Q: What does CHGNet 0.3.0 (machine-learned potential) give for zincblende cadmium selenide?
A: The energy relative to the wurtzite structure is -0.14 meV/atom.